First-principles data

| Compound | Case | Functional | Remark | Result |
|---|---|---|---|---|
| non-crystalline SiO2 with 4.1 surface OH groups per square nanometer | reaction O-H* + Ru(dmpd)2 → O-Ru(dmpd)* + Hdmpd (Ru(dmpd)2 = bis(2,4-dimethylpentadienyl)ruthenium) at a full inhibitor layer of bis(dimethylamino)dimethylsilane (bound by SiMe2(NMe2)2 + H* → SiC4H12N* + C2H7N; 2.1 per nm²), 1.45 nm² supercell, gas pressure 10 Pa | transition-state theory on ωB97M-V//r2SCAN+rVV10 | not checked against measurements; from a constrained structure, not a true saddle; one patch of a glass that a learned potential made; the separated products may be too high; the slab has a lower form; with estimated vibrations | log10 of the site-normalised net rate (s⁻¹) at 150 °C, parallel reactions not considered -12.4; log10 of the site-normalised net rate (s⁻¹) at 250 °C, parallel reactions not considered -10.3; log10 of the site-normalised net rate (s⁻¹) at 350 °C, parallel reactions not considered -8.9 |
| non-crystalline Ta2O5 with 4.7 surface OH groups per square nanometer | reaction C4H9S* + H2 → BuSH + H* at a full inhibitor layer of butanethiol (bound by BuSH + OH* → C4H9S* + H2O; 3.1 per nm²), 1.27 nm² supercell, gas pressure 10 Pa | transition-state theory on ωB97M-V//r2SCAN+rVV10 | r2SCAN+rVV10 missed its lab check on layers' densities and losses; one patch of a glass that a learned potential made; the slab has a lower form | log10 of the site-normalised net rate (s⁻¹) at 150 °C, parallel reactions not considered -12.4; log10 of the site-normalised net rate (s⁻¹) at 250 °C, parallel reactions not considered -9.6; log10 of the site-normalised net rate (s⁻¹) at 350 °C, parallel reactions not considered -7.7; log10 of the site-normalised net rate (s⁻¹) at 450 °C, parallel reactions not considered -6.3 |
| non-crystalline Al2O3 with 7.2 surface OH groups per square nanometer | reaction O-H* + Mo(MeCp)(CO)2(NO) → O-Mo(CO)2(NO)* + MeCpH (Mo(MeCp)(CO)2(NO) = dicarbonyl(methylcyclopentadienyl)(nitrosyl)molybdenum) at a full inhibitor layer of (dimethylamino)trimethylsilane (bound by SiMe3(NMe2) + H* → SiC3H9* + C2H7N; 2.7 per nm²), 1.11 nm² supercell, gas pressure 10 Pa | transition-state theory on ωB97M-V//r2SCAN+rVV10 | not checked against measurements; from a constrained structure, not a true saddle; one patch of a glass that a learned potential made; the slab has a lower form; with estimated vibrations | log10 of the site-normalised net rate (s⁻¹) at 150 °C, parallel reactions not considered -22.5; log10 of the site-normalised net rate (s⁻¹) at 250 °C, parallel reactions not considered -18.6; log10 of the site-normalised net rate (s⁻¹) at 350 °C, parallel reactions not considered -16.0 |
| clean (0001) facet of Ru | reaction HfCp2Cl2 → Hf(C5H5)2Cl* + Cl* (HfCp2Cl2 = dichlorobis(cyclopentadienyl)hafnium) at a full inhibitor layer of (dimethylamino)trimethylsilane (bound by SiMe3(NMe2) → SiC5H14N* + ½ H2; 1.9 per nm²), less one molecule per cell,, 1.57 nm² supercell, gas pressure 10 Pa | transition-state theory on rev-vdW-DF2//r2SCAN+rVV10 | not checked against measurements; from a constrained structure, not a true saddle; the product can fall back, so it assumes a further step that takes 1 s; with estimated vibrations | log10 of the site-normalised net rate (s⁻¹) at 150 °C, parallel reactions not considered 0.0; log10 of the site-normalised net rate (s⁻¹) at 250 °C, parallel reactions not considered -0.6; log10 of the site-normalised net rate (s⁻¹) at 350 °C, parallel reactions not considered -2.7 |
| amorphous Si3N4 with 4.3 NH2 and 4.3 NH per nm² | reaction [C2H3O2]* + HfI4 → I* + [C2H3O2]HfI3 at a full inhibitor layer of acetic acid (bound by AcOH + NH2* → C2H3O2* + NH3; 4.3 per nm²), 1.16 nm² cell, gas at 10 Pa | transition-state theory on ωB97M-V//r2SCAN+rVV10 | not checked against measurements; its edge-sharing tetrahedra may be unusually reactive; one patch of a glass that a learned potential made; the slab has a lower form; with estimated vibrations | log10 of the site-normalised net rate (s⁻¹) at 150 °C, parallel reactions not considered -22.2; log10 of the site-normalised net rate (s⁻¹) at 250 °C, parallel reactions not considered -15.5; log10 of the site-normalised net rate (s⁻¹) at 350 °C, parallel reactions not considered -12.2 |
| TiN (100), bare | reaction RuO4 → RuO3* + O* at a full inhibitor layer of isopropanol (bound by iPrOH → C3H7O* + ½ H2; 5.0 per nm²), 1.78 nm² supercell, gas pressure 10 Pa | transition-state theory on optB88-vdW//r2SCAN+rVV10 | not checked against measurements; from a constrained structure, not a true saddle; its electronic state is in doubt; other bonds change too; the product can fall back, so it assumes a further step that takes 1 s; with estimated vibrations | log10 of the site-normalised net rate (s⁻¹) at 150 °C, parallel reactions not considered -6.9; log10 of the site-normalised net rate (s⁻¹) at 250 °C, parallel reactions not considered -5.4; log10 of the site-normalised net rate (s⁻¹) at 350 °C, parallel reactions not considered -4.4 |
| non-crystalline TiO2 with 4.1 surface OH groups per square nanometer | reaction O-[C3H9Si]* + HfCl4 → O-HfCl3* + [C3H9Si]Cl at a full inhibitor layer of (dimethylamino)trimethylsilane (bound by SiMe3(NMe2) + H* → SiC3H9* + C2H7N; 3.4 per nm²), 1.46 nm² supercell, gas pressure 10 Pa | transition-state theory on ωB97M-V//r2SCAN+rVV10 | not checked against measurements; from a constrained structure, not a true saddle; includes a rearrangement of the surface; one patch of a glass that a learned potential made; the top may be a constrained point on the way into the layer; with estimated vibrations | log10 of the site-normalised net rate (s⁻¹) at 150 °C, parallel reactions not considered -0.2; log10 of the site-normalised net rate (s⁻¹) at 250 °C, parallel reactions not considered -0.3; log10 of the site-normalised net rate (s⁻¹) at 350 °C, parallel reactions not considered -0.3 |
| amorphous HfO2 with 6.7 OH per nm² | reaction O-H* + HfCp2Cl2 → O-Hf(C5H5)Cl2* + CpH (HfCp2Cl2 = dichlorobis(cyclopentadienyl)hafnium) at a full inhibitor layer of aniline (bound by aniline + OH* → C6H6N* + H2O; 4.2 per nm²), less one molecule per cell,, 1.19 nm² cell, gas at 10 Pa | transition-state theory on rev-vdW-DF2//r2SCAN+rVV10 | not checked against measurements; from a constrained structure, not a true saddle; one patch of a glass that a learned potential made; other bonds change too; with estimated vibrations | log10 of the site-normalised net rate (s⁻¹) at 150 °C, parallel reactions not considered -23.2; log10 of the site-normalised net rate (s⁻¹) at 250 °C, parallel reactions not considered -19.2; log10 of the site-normalised net rate (s⁻¹) at 350 °C, parallel reactions not considered -16.5 |
| clean (111) facet of Pt | reaction MoCl5 → MoCl4* + Cl* at a full inhibitor layer of trimethoxy(propyl)silane (bound by Si(nPr)(OMe)3 → SiC6H15O3* + ½ H2; 1.8 per nm²), less one molecule per cell,, 1.67 nm² supercell, gas pressure 10 Pa | transition-state theory on r2SCAN+rVV10 | not checked against measurements; the product can fall back, so it assumes a further step that takes 1 s; with estimated vibrations | log10 of the site-normalised net rate (s⁻¹) at 250 °C, parallel reactions not considered 0.1; log10 of the site-normalised net rate (s⁻¹) at 400 °C, parallel reactions not considered 0.2; log10 of the site-normalised net rate (s⁻¹) at 550 °C, parallel reactions not considered 0.3 |
| clean (110) facet of Mo | reaction SiMe2(C2H4CF3)(NMe2) → C7H15F3NSi* + H* (by C-H scission; SiMe2(C2H4CF3)(NMe2) = (dimethylamino)dimethyl(3,3,3-trifluoropropyl)silane), 1.12 nm² supercell, gas pressure 10 Pa | transition-state theory on rev-vdW-DF2//r2SCAN+rVV10 | this method missed its lab check on sticking probabilities; assumes that the H is carried off | log10 of the site-normalised net rate (s⁻¹) at 150 °C, parallel reactions not considered 4.3; log10 of the site-normalised net rate (s⁻¹) at 250 °C, parallel reactions not considered 4.2; log10 of the site-normalised net rate (s⁻¹) at 350 °C, parallel reactions not considered 3.7; log10 of the site-normalised net rate (s⁻¹) at 450 °C, parallel reactions not considered 2.9 |
| bare W(110) | reaction Mo(CO)6 → Mo(CO)6* (between the inhibitors) at a full inhibitor layer of butyl(dimethylamino)dimethylsilane (bound by SiMe2(nBu)(NMe2) → SiC8H20N* + ½ H2; 2.0 per nm²), 1.48 nm² cell, gas at 10 Pa | transition-state theory on rev-vdW-DF2//r2SCAN+rVV10 | not checked against measurements; from a constrained structure, not a true saddle; the inhibitors move aside, over an unknown barrier; the top may be a constrained point on the way into the layer; with estimated vibrations | log10 of the site-normalised net rate (s⁻¹) at 150 °C, parallel reactions not considered -19.1; log10 of the site-normalised net rate (s⁻¹) at 250 °C, parallel reactions not considered -15.8; log10 of the site-normalised net rate (s⁻¹) at 350 °C, parallel reactions not considered -13.6 |
| amorphous Si2N2O substrate exposing 1.7 NH2, 3.4 OH and 3.4 NH sites per square nanometer | reaction O-H* + SiMe3(NMe2) → O-SiMe3* + HNMe2 (SiMe3(NMe2) = (dimethylamino)trimethylsilane), 1.18 nm² supercell, gas pressure 10 Pa | transition-state theory on r2SCAN+rVV10 | this method missed its lab check on sticking probabilities; its edge-sharing tetrahedra may be unusually reactive; one patch of a glass that a learned potential made; the slab has a lower form | log10 of the site-normalised net rate (s⁻¹) at 150 °C, parallel reactions not considered -0.6; log10 of the site-normalised net rate (s⁻¹) at 250 °C, parallel reactions not considered -1.0; log10 of the site-normalised net rate (s⁻¹) at 350 °C, parallel reactions not considered -1.3; log10 of the site-normalised net rate (s⁻¹) at 450 °C, parallel reactions not considered -1.4 |
| bare Co(0001) | reaction Hf(NMe2)4 → C8H23HfN4* + H* (by C-H scission; Hf(NMe2)4 = tetrakis(dimethylamido)hafnium) at a full inhibitor layer of butanethiol (bound by BuSH → C4H9S* + ½ H2; 6.1 per nm²), 1.47 nm² cell, gas at 10 Pa | transition-state theory on optB88-vdW//r2SCAN+rVV10 | not checked against measurements; a surface atom is drawn up, over an unknown barrier; from a constrained structure, not a true saddle; the final products' energy is unknown; with estimated vibrations | log10 of the site-normalised net rate (s⁻¹) at 150 °C, parallel reactions not considered -59.2; log10 of the site-normalised net rate (s⁻¹) at 250 °C, parallel reactions not considered -48.9; log10 of the site-normalised net rate (s⁻¹) at 350 °C, parallel reactions not considered -41.9 |
| clean (111) facet of Cu | reaction Hhfac → hfac* + H* (by O-H scission; Hhfac = hexafluoroacetylacetone (enol)), 0.88 nm² supercell, gas pressure 10 Pa | transition-state theory on rev-vdW-DF2//r2SCAN+rVV10 | this method missed its lab check on sticking probabilities; assumes that the H is carried off | log10 of the site-normalised net rate (s⁻¹) at 150 °C, parallel reactions not considered -3.6; log10 of the site-normalised net rate (s⁻¹) at 250 °C, parallel reactions not considered -2.9; log10 of the site-normalised net rate (s⁻¹) at 350 °C, parallel reactions not considered -2.4; log10 of the site-normalised net rate (s⁻¹) at 450 °C, parallel reactions not considered -2.1 |
| bare C54-TiSi2(001) | reaction HfCl4 → HfCl3* + Cl* at a full inhibitor layer of bis(dimethylamino)dimethylsilane (bound by SiMe2(NMe2)2 → SiC4H12N* + C2H6N*; 1.3 per nm²), less one molecule per cell,, 1.57 nm² cell, gas at 10 Pa | transition-state theory on optB88-vdW//r2SCAN+rVV10 | not checked against measurements; its electronic state is in doubt; no saddle was found; the product can fall back, so it assumes a further step that takes 1 s; the products lie above the transition state; the slab has a lower form; with estimated vibrations | log10 of the site-normalised net rate (s⁻¹) at 150 °C, parallel reactions not considered -2.1; log10 of the site-normalised net rate (s⁻¹) at 250 °C, parallel reactions not considered -1.7; log10 of the site-normalised net rate (s⁻¹) at 350 °C, parallel reactions not considered -1.4 |
| hydroxylated monoclinic ZrO2 (-111) surface with a bridging OH density of 4.5 nm⁻² | reaction O-H* + Hf(NMe2)4 → O-Hf(NMe2)3* + HNMe2 (Hf(NMe2)4 = tetrakis(dimethylamido)hafnium) at a full inhibitor layer of acetic acid (bound by AcOH + OH* → C2H3O2* + H2O; 4.5 per nm²), less one molecule per cell,, 1.33 nm² supercell, gas pressure 10 Pa | transition-state theory on rev-vdW-DF2//r2SCAN+rVV10 | not checked against measurements; from a constrained structure, not a true saddle; with estimated vibrations | log10 of the site-normalised net rate (s⁻¹) at 150 °C, parallel reactions not considered 1.0; log10 of the site-normalised net rate (s⁻¹) at 250 °C, parallel reactions not considered -0.8; log10 of the site-normalised net rate (s⁻¹) at 350 °C, parallel reactions not considered -1.9 |